First-principles data

Compound; Space group; Functional; Spectral extent of optical hyperbolicity [eV]; Mean imaginary dielectric constant ε₂ due to interband transitions at wavelengths of 800 to 2500 nm
SnSc₅; #65; r²SCAN; 0.00; 35
ZnRh₂Zr₃; #123; r²SCAN; 0.00; 43
La3ScAl8; R3m; r²SCAN; 0.00; 51
Al₂ZnCu₈; #2; r²SCAN; 0.00; 11